Calculated properties

Si(100)-(2×1), with one H on each dimer atom, band of the bend of SiH bonded to three Si (16 modes per cell), 1.2 nm² cell by rev-vdW-DF2 -> intensity-weighted ⟨ν̃_harm⟩ 595 cm-1
beta-Si3N4 (space group P63/m), C on Si's site next to Ge on Si's site, charge -2, C1 symmetry, local vibrational mode: the highest of 2 found about its light atoms, in a phonon gap by HSE06 at r2SCAN's lattice (remark: its lab check passed, but had no case like this; further local modes may be missing; may lie within the host's longitudinal optical band) -> harmonic vibrational frequency 784 cm-1
amorphous SiO₂ with 4.1 OH/nm², gain peak (mostly the O-H stretch of weakly hydrogen-bonded OH bonded to Si) in the infrared difference spectrum (after less before, reacting groups only, field normal to the surface, 20 cm-1 line width) of the step O-H* + SiCl4 → O-SiCl3* + HCl, 1.5 nm² cell by r2SCAN+rVV10 (remark: such values missed their lab check in r2SCAN+rVV10; one small patch, and a learned potential made the glass; the product may have lower forms) -> harmonic frequency 3711 cm-1